* GaMe3 adsorbed on bare Ni(111), coverage 1.20 per nm², reacted: split into GaCH3 (on Ni) and 2 × CH3 (on Ni), 2 Ga-C bonds opened: r²SCAN+rVV10 nonlocal dispersion term of the adsorption energy -0.62 eV
* porous OSG (SiCOH) with CH3/Si = 2/3 (Si27C18O45H54 cell), reaction Si-O + HF → Si-F + H-O of one molecule with one Si-O bond, reactant complex, for one Si–O bond (1.62 Å, Si–O–Si angle 136°) chosen for a low-lying TS, with 3 O and 1 C around the attacked Si and 2 Si around the leaving O: r²SCAN+rVV10 (remark: the glass is a bond-switching model) Bader charge of the attacked Si 3.15 e, Bader charge of the leaving O -1.63 e, Bader charge of the molecule's F -0.81 e, Bader charge of the transferred H 0.76 e
* gas-phase protolysis WH2Cp2 + HCl → WHCp2Cl + H2: PBE0-D3(BJ)//ωB97X-D3(BJ) (remark: the same calculation in ωB97M-V missed its lab check on transition metals' reaction enthalpies) reaction enthalpy at 298 K -51.5 kJ/mol
* amorphous oxide of In and Zn in the atomic ratio 1:5, In atom (bonded to 6 O; 3.96 Å from the defect) at interstitial H (charge -1; as a hydroxyl; nearest metals Zn at 2.3 Å, Zn at 2.3 Å, In at 2.5 Å, Zn at 2.6 Å and Zn at 2.6 Å): HSE06 on r²SCAN geometries (remark: such values missed their lab check, which had only other elements; a learned potential made the glass; it may ionize in a larger cell; metals trap two of the electrons, and in HSE06 such forms are almost never as stable as charge +1; includes a lasting rearrangement of the glass) quadrupole coupling C_Q of ¹¹⁵In 213 MHz
* reduced-density amorphous InGaZnO4 (ρ = 4.75 g cm⁻³), In atom (with a share of the trapped electrons; neighbours O at 2.17 and 2.22 Å; nearest metal Zn at 3.21 Å; 3.54 Å from the defect) at interstitial H (charge -1; as a hydroxyl; nearest metals Ga at 2.4 Å, Ga at 2.5 Å, Zn at 2.5 Å, Zn at 3.2 Å and In at 3.4 Å): HSE06 ΔSCF on r²SCAN geometries (remark: not checked against measurements; a learned potential made the glass; metals trap two of the electrons, and in HSE06 such forms are almost never as stable as charge +1; includes a lasting rearrangement of the glass; without the cell's charged background, about 0.2 eV higher per unit of positive charge) core-level In 3d binding-energy shift (relative to its element's mean in the defect-free film) -0.63 eV
* transition state for gas-phase ligand exchange between MoO2I2 and SiH2Cl2 to give MoH(O)2I and SiHCl2I, singlet-state reaction: ωB97X-D3(BJ) Mo-I distance (breaking bond) 2.78 Å, Mo-I Mayer bond order (breaking bond) 0.61, Si-H distance (breaking bond) 1.91 Å, Si-H Mayer bond order (breaking bond) 0.23, Mo-H distance (forming bond) 1.75 Å, Mo-H Mayer bond order (forming bond) 0.65
* 4-monolayer WSe2 film in the AbA/BcB/CaC/AbA configuration, registry given bottom first, anions in caps: rev-vdW-DF2 with spin-orbit coupling (remark: not checked against measurements) mean electrostatic potential at layer 2's atoms minus layer 1's (from the bottom) -42.5 mV, mean electrostatic potential at layer 3's atoms minus layer 2's (from the bottom) -53.2 mV, mean electrostatic potential at layer 4's atoms minus layer 3's (from the bottom) -61.5 mV
* Ru(C6H6)(chd) adsorbed on Ru/Si-terminated CsCl-type RuSi(110), chd: 1,3-cyclohexadiene: rev-vdW-DF2 zero-point energy change on adsorption -0.02 eV, net Bader charge on the adsorbate 0.10 e, work function change on adsorption (one adsorbate per 1.7 nm²) -0.92 eV, highest harmonic wavenumber of the adsorbate 3113 cm-1
* Ru(0001) with 1.0 Cl per nm² on its terrace, etch step *Ru + *Cl → RuCl(g) (the Ru is an adatom, and takes Cl from the terrace), 1.01 nm² cell: RPBE//r²SCAN+rVV10 (remark: not checked against measurements; a structure isn't fully relaxed; its electronic state is in doubt) reverse barrier (from the adsorbed products) 0.14 eV
* neutral Zn atom interacting with a neutral Se atom in vacuum, lowest state found, V(r)/(Z_1Z_2e²/4πε_0r): scalar-relativistic r²SCAN (remark: not checked against measurements) screening function (0.6 Å apart) 0.0367, screening function (0.7 Å apart) 0.0251, screening function (0.8 Å apart) 0.0162, screening function (0.9 Å apart) 0.0105, screening function (1 Å apart) 0.00694, screening function (1.1 Å apart) 0.00469
* reaction star-C4* → CCC* + C* on Ni-terminated δ-Ni2Si(100) (axes b < a < c), star-C4: three bare carbon atoms around a fourth: harmonic transition-state theory on r²SCAN+rVV10//rev-vdW-DF2 (remark: the same calculation in rev-vdW-DF2 missed its lab check on barriers) log10 of the backward rate constant in s⁻¹ (300 °C, per site at unit coverages) 3.8
* splitting of surface-bound Ir(CH3CH(CH2)CH3)F5 into IrF5 and CH3CH(CH2)CH3 adsorbates on the aluminum/iridium-terminated (110) face of IrAl: r²SCAN+rVV10//rev-vdW-DF2 (remark: this method puts whole depositions too far uphill; a bond is so stretched that an adsorbate may be little more than its pieces) reaction energy (each species adsorbed separately) -0.30 eV
* amorphous SiO2 with 1.4 free OH per nm², ligand transfer O* + NbF5 → O-NbF4* + F*, which hands F to a top Si atom (originally bonded to 4 O), 1.45 nm² cell: r²SCAN+rVV10 (remark: one patch of a glass that a learned potential made; the site is in a strained three-membered ring; the surface is metastable, as it has a lower form) F-Si distance at the transition state (a bond that the reaction forms) 1.69 Å, Nb-O distance at the transition state (a bond that the reaction forms) 2.19 Å, Nb-F distance at the transition state (a bond that the reaction breaks) 2.47 Å, lower bound on the transition state's imaginary frequency 85 cm-1
* a free-standing (0001) film of 4 cation layers cut from wurtzite (P63mc) ZnO, 2×2 cell, with 2 × (F⁻ added on the positive face and H⁺ added on the negative face) per 36 Å² cell: r²SCAN+rVV10 (remark: not checked against measurements) surface energy (mean of both faces, relative to the crystal and free HF at 0 K) 0.5 J/m², energy relative to the bulk wurtzite (P63mc) phase and free HF at 0 K 127.7 meV per cation
* θ-CuGa2 (P4/mmm): TASK (remark: not checked against measurements) Fermi surface area summed over both spins 29.5 Å⁻², mean Fermi velocity 13.5 ×10⁵ m/s, density of states at the Fermi level 0.215 states/(eV atom)
* monoclinic HfO2, interstitial titanium atom, net spin moment: 0 μB for charge 0, 1 μB for charge -1: DD-r²SCAN (remark: the spin is unsure; a lower electronic state was found; from an extrapolated curve; such barriers missed their lab check, and real ones can be far lower) classical capture barrier from the configuration-coordinate curves (electron capture at charge 0) 0.01 eV, Marcus capture barrier (electron capture at charge 0) 0.00 eV
* gas-phase reaction Nb(NtBu)(NEt2)3 + SiH4 → Nb(NtBu)H(NEt2)2 + SiH3(NEt2): ωB97M-V (remark: not checked against measurements; a lower saddle may have been missed) activation enthalpy at 298 K (one step, from separated reactants) 49.0 kJ/mol, Gibbs energy of activation at 298 K and 1 bar (one step, from separated reactants) 103 kJ/mol, Gibbs energy of activation at 500 K and 1 bar (one step, from separated reactants) 139 kJ/mol, Gibbs energy of activation at 700 K and 1 bar (one step, from separated reactants) 174 kJ/mol, activation entropy at 298 K and 1 bar (one step, from separated reactants) -182 J/(mol K)
* SF6/InP(110), clean surface, associative (non-dissociative) adsorption at 0.68 nm⁻²: HSE06-D3//r²SCAN+rVV10 (remark: the same calculation in r2SCAN+rVV10 missed its lab check; at best metastable, as a reacted form is lower in r2SCAN+rVV10) adsorption energy (negative if bound) -0.29 eV
* Ir(211): Ir(CF3C(O)CC(CF3)O)(CO)2* -> Ir(CO)2* + CF3C(O)CC(CF3)O*: harmonic transition-state theory on rev-vdW-DF2 (remark: this method missed its lab check on barriers) log10 of the forward rate constant in s⁻¹ (200 °C) 11.0, log10 of the forward rate constant in s⁻¹ (300 °C) 11.3, log10 of the forward rate constant in s⁻¹ (400 °C) 11.5, log10 of the backward rate constant in s⁻¹ (300 °C, per site at unit coverages) 3.1
* clean (010)-oriented NiSi surface (Pnma convention, b shorter than a and c), Cl atom (bonded to Si of the surface; one of 2 alike) of reacted Si2Cl6 (split into Cl4Si2 (on Ni and Si) and 2 × Cl (on Si)), adsorbed at a surface density of 0.89 × 10¹⁴ per cm²: r²SCAN ΔSCF on r²SCAN+rVV10 geometries (remark: its lab check passed, but had no case like this; the thin slab distorts; the surface is metastable, as it has a lower form; other products may be lower) core-level Cl 2p3/2 binding energy (from the Fermi level, calibrated to one measured line) 198.59 eV
* gas-phase dissociative ionization e⁻ + NbEtF4 → NbEtF3 + F⁺ + 2 e⁻: B2GP-PLYP-D3(BJ)//ωB97X-D3(BJ) (remark: not checked against measurements) thermochemical threshold energy at 0 K 22.75 eV
* gaseous TaCl4Br, name: bromotetrachlorotantalum: ωB97M-V//ωB97X-D3(BJ) change in the cation's energy on relaxing from the neutral's geometry -1.01 eV, change in the anion's energy on relaxing from the neutral's geometry -0.26 eV
* gas-phase ion-pair formation e⁻ + CuCp(py) → CuCp⁻ + pyridine⁺ + e⁻, py: pyridine: B2GP-PLYP-D3(BJ)//ωB97X-D3(BJ) (remark: not checked against measurements; a structure keeps a stray imaginary mode) thermochemical threshold energy at 0 K 10.06 eV
* amorphous oxide of In and Ga in the atomic ratio 1:2, O atom (neighbours Ga at 1.81 Å (which has 4 O), In at 2.05 Å (6 O), In at 2.09 Å (3 O); 3.72 Å from the defect) at an O vacancy holding one H (charge 0; as H on metal; the missing O was bonded to 2 In and 1 Ga; nearest metals Ga at 1.8 Å, In at 2.2 Å, In at 2.3 Å, Ga at 3.0 Å and Ga at 3.4 Å): HSE06 on r²SCAN geometries (remark: not checked against measurements; a learned potential made the glass; this form is never the stable one in HSE06) isotropic ¹⁷O hyperfine coupling -73.0 MHz, principal ¹⁷O hyperfine value (smallest in size) -58.0 MHz, principal ¹⁷O hyperfine value (middle in size) -59.0 MHz, principal ¹⁷O hyperfine value (largest in size) -100 MHz
* reaction [Au(OH)(H2O)3]²⁺ ⇌ [Au(OH)2(H2O)2]⁺ + H⁺ in aqueous solution: r²SCAN-D4/SMD//B3LYP-D4 with 12 explicit outer waters (remark: the same calculation in ωB97M-V/SMD missed its lab check; the method's mean absolute error on like measurements is 2.6 log units) pKa at 25 °C -3.2
* Mo(110), with half a layer of O in threefold hollows (2×1), O atom (in C2F3O2; bonded to C) of reacted CF3COOH (split into C2F3O2 (on Mo) and H (on Mo)), coverage 0.89 per nm²: PBEsol ΔSCF on r²SCAN+rVV10 geometries (remark: its lab check passed, but had no case like this; other products may be lower) core-level O 1s binding energy (from the Fermi level, calibrated to one measured line) 531.34 eV
* diamond-cubic Ge (Fd-3m), interstitial Ge, at the measured lattice, charge +1, spin 1/2, about Cs symmetry, nucleus: Ge with 4 Ge at 2.43 to 2.50 Å, 3.63 Å from the atom with the most spin: HSE06 (remark: this charge is never the stable one; the isotropic part lacks core polarization) principal ⁷³Ge hyperfine value (smallest in size) -20.1 MHz, principal ⁷³Ge hyperfine value (middle in size) -20.5 MHz, principal ⁷³Ge hyperfine value (largest in size) -31.0 MHz
* an isolated pair of neutral Be and Ni atoms, lowest electronic state found, relative to the separate atoms: scalar-relativistic MP2 (remark: not checked against measurements; far from CCSD(T), as second order isn't enough) interaction energy (1 Å apart) 12.74 eV, interaction energy (1.1 Å apart) 6.411 eV, interaction energy (1.2 Å apart) 2.416 eV, interaction energy (1.3 Å apart) -0.192 eV, interaction energy (1.4 Å apart) -1.898 eV, interaction energy (1.5 Å apart) -2.973 eV
* C (Fd-3m), F on C's site, charge +1: HSE06 (remark: from a small supercell, whose images affect the defect strongly) on-site force constant of F (softest direction) 9.3 eV/Å², on-site force constant of F (intermediate direction) 9.3 eV/Å², on-site force constant of F (stiffest direction) 18.7 eV/Å²
* Si(001) with an overlayer of Al2O3, Al atom (bonded to 4 O at 1.73 to 1.78 Å; 6.9 Å into the amorphous Al2O3 from the interface) in a stack: HSE06 (remark: one small model of the interface) intrinsic-atomic-orbital (IAO) charge of Al (ground state) 1.37 e
* amorphous InGaZnO_x (In/Ga/Zn molar ratio 2/1/1), O atom (bonded to 3 In and 1 Zn; 3.30 Å from the defect) at an O vacancy (charge +2; the missing O was bonded to 1 In, 1 Ga and 2 Zn; nearest metals Zn at 1.9 Å, Ga at 2.0 Å, In at 2.0 Å, Zn at 2.7 Å and Zn at 3.7 Å): LAK on r²SCAN geometries (remark: such values missed their lab check; a learned potential made the glass; includes a lasting rearrangement of the glass) quadrupole coupling C_Q of ¹⁷O 1.62 MHz
* dissociation of an isolated SOF3 molecule into SF3 and O⁻ upon capture of a free electron: ωB97M-V//ωB97X-D3(BJ) (remark: not checked against measurements) thermochemical threshold energy at 0 K 2.50 eV